DFT results

Crystal & Space group & Case & Theory & Result \\
\hline
PbCsI2Br & Pmmm & initial structure: P21/m & DFT (LDA) & ΔE relative to Pmmm -0.13 meV/atom \\
PbTlI2Br & P4/mmm & - & DFT (PBEsol) & ΔE relative to Pmmm 32.78 meV/atom; direction-averaged hole mass m_h (harmonic mean) 0.102 mₑ \\
β1-AlCu3 & Fm-3m & - & SevenNet-0 (machine-learned potential) & ΔE relative to Pmmm -7.59 meV/atom \\